Simulation summary

When monoclinic LiAgBi2Se4 [P2/m, monoclinic] is calculated with BEEF-vdW (remark: doubtful: it includes the strain energy of another functional's geometry), the E_f is -0.49 eV atom⁻¹.
When C10H4F2O2S [Pnma] (at 1.5 GPa) is calculated with DD-PBE0, the theoretical band gap is 5.65 eV.
We ran DFT (PBEsol) on orthorhombic La2AgAuSn4 [Amm2, orthorhombic] and found that its density of states N(E) averaged over approximately EF ± 0.2 eV is 0.438 states/eV per atom.
When rhombohedral CrNi3Te4 [R3m, rhombohedral] (120° spin spiral) is calculated with DFT (PBEsol), the density of states N(E) averaged over approximately EF ± 0.4 eV is 0.826 states/eV per atom and the largest local magnetic moment (spin contribution) is 0.536 Bohr magnetons.